Calculated properties

According to r²SCAN+rVV10, Sr2ZnSbP [#11] has a ΔH_f of -1.06 eV per atom.

At the r²SCAN+rVV10 level, Ba2TeSe [#123] shows a ΔH_f of -2.22 eV per atom.